amorphous InGaZnO4, H atom (neighbours In at 1.80 Å (which has 4 O), In at 2.30 Å (5 O); nearest O at 2.65 and 2.77 Å) at an O vacancy holding one H (charge 0; as H on metal; the missing O was bonded to 3 In; nearest metals In at 2.0 Å, In at 2.2 Å, In at 2.3 Å, Zn at 3.1 Å and In at 3.1 Å)
functional: LAK on r2SCAN geometries
remark: a learned potential made the glass; the structure isn't a minimum in HSE06; it may ionize in a larger cell; this form is never the stable one in HSE06
s-orbital spin population in the atom's PAW sphere: 0.020 electrons

indium gallium oxide (amorphous, 1 In per 2 Ga), In atom (neighbours O at 2.04, 2.13, 2.15 and 2.21 Å; nearest metal In at 3.14 Å; 3.73 Å from the defect) with the most spin in its sphere at an O vacancy holding one H (charge 0; as H on metal; the missing O was bonded to 4 In; nearest metals In at 2.0 Å, In at 2.3 Å, In at 2.4 Å, Ga at 3.4 Å and Ga at 3.6 Å)
functional: r²SCAN
remark: a learned potential made the glass; it may ionize in a larger cell; this form is never the stable one in HSE06
s-orbital spin population in the atom's PAW sphere: 0.094 electrons
on-site p spin magnetisation within the PAW radius: 0.014 electrons
local d spin magnetization in the PAW sphere: -0.002 electrons

amorphous In-Ga-Zn-O (In:Ga:Zn = 1:2:1), In atom (neighbours O at 2.13, 2.14, 2.14, 2.15, 2.21 and 2.45 Å; nearest metal Zn at 3.02 Å; 3.59 Å from the defect) at an O vacancy (charge +1; the missing O was bonded to 3 Ga; nearest metals Ga at 1.8 Å, Ga at 1.9 Å, Ga at 2.2 Å, Zn at 2.8 Å and Ga at 3.5 Å)
functional: LAK on r2SCAN geometries
remark: a learned potential made the glass; this form is never the stable one in HSE06
s-orbital spin population in the atom's PAW sphere: 0.002 electrons
on-site p spin magnetisation within the PAW radius: 0.002 electrons
local d spin magnetization in the PAW sphere: 0.001 electrons